α-cristobalite SiO₂(101) slab bearing 4.9 single silanols (≡Si-OH) per square nanometer of surface, band of the symmetric C-H stretch of CH2 bonded to two C (mixed with the C-H stretch of CH2 bonded to two C; one mode per cell) at the reacting site after the step O-H* + Ir(MeCp)(chd) → O-Ir(chd)* + MeCpH (chd = 1,3-cyclohexadiene), cell covering 1.6 square nanometres by DFT-PBEsol (remark: not checked against measurements; the product may have lower forms) => surface-normal component of the infrared intensity per cell 1.5 km/mol